{"compound": "IrCu4Ag4", "space_group": "I4/mmm, No. 139", "method": "optB88-vdW", "remark": "doubtful: it includes the strain energy of another functional's geometry", "formation energy per atom [eV/atom]": 0.20}
{"compound": "Mn2CoPd9", "space_group": "I4/mmm, No. 139", "system": "I4/mmm order with 67% unlike pairs", "method": "SevenNet-0 (machine-learned potential)", "formation energy per atom [eV/atom]": -0.12}
{"compound": "La2Ni4Al3Si", "space_group": "P-4m2", "method": "r²SCAN", "formation energy per atom [eV/atom]": -0.56}
{"compound": "SnHgZn2S4", "space_group": "I-42m", "method": "PBEsol", "formation energy per atom [eV/atom]": -0.43}
{"compound": "Ti3Mo2", "space_group": "R-3m, No. 166", "method": "r²SCAN", "formation energy per atom [eV/atom]": -0.11}
{"compound": "HfAuZn4", "space_group": "P6/mmm, No. 191", "method": "r²SCAN", "formation energy per atom [eV/atom]": -0.24}
{"compound": "ordered TiTa0.5Nb0.5NiSi5", "space_group": "I4/mmm, No. 139", "method": "SevenNet-l3i5 (machine-learned potential)", "formation energy per atom [eV/atom]": -0.37}
{"compound": "ordered Cd0.125Mg0.875S0.75Se0.25", "space_group": "P3m1, No. 156", "method": "SevenNet-l3i5 (machine-learned potential)", "formation energy per atom [eV/atom]": -1.27}
{"compound": "LuCo2Ni", "space_group": "P4/mmm, No. 123", "method": "PBEsol", "formation energy per atom [eV/atom]": -0.04}
{"compound": "Ba2TiTaO6", "space_group": "Fm-3m, No. 225", "method": "HSE06", "remark": "doubtful: it includes the strain energy of another functional's geometry", "formation energy per atom [eV/atom]": -3.17}
{"compound": "Mg2AgGaSeS3", "space_group": "Cm, No. 8", "method": "HSE06", "formation energy per atom [eV/atom]": -1.07}
{"compound": "ordered SiS1.5Se0.5", "space_group": "P1, No. 1", "system": "P1 order", "method": "rev-vdW-DF2", "formation energy per atom [eV/atom]": -0.64}